Computed values

KAlSiTeSe3 in P1
functional: r2SCAN+rVV10
bulk modulus: 18 GPa